First-principles data

1. Cs2UO2Cl4 (C2/m): r²SCAN+SOC theoretical E_g 2.32 eV
2. Y4FeNi3 intermetallic (I4/mmm): HSE06 theoretical E_g 0.00 eV